DFT results

Task: estimate the PBEsol result for the SnS-type SnSe monolayer (at +2% strain along the zigzag axis with the other axis held, in a form with the polar displacement turned along the zigzag axis, on the polar form's lattice) (remark: not checked against measurements; the polar form is unstable).
Answer: total energy with respect to the polar structure -3.49 meV per 4-atom cell